{"formula": "monoclinic ZrO2", "sg": "P21/c", "case": "Cl on O's site next to Si on Zr's site, charge 0, spin 1/2, on the O site with 3 Zr at a mean 2.09 Å, about C1 symmetry, nucleus: O with 4 Zr at 2.14 to 2.30 Å, 3.83 Å from the atom with the most spin", "xc": "PBEsol on HSE06 geometries", "remark": "this charge is never the stable one", "a_iso(¹⁷O) [MHz]": 0.17, "anisotropic part b of the ¹⁷O hyperfine interaction (A∥ = a_iso + 2b) [MHz]": -3.06, "C_Q(¹⁷O) [MHz]": -0.56, "net unpaired spin inside the atomic Voronoi polyhedron [electrons]": 0.031}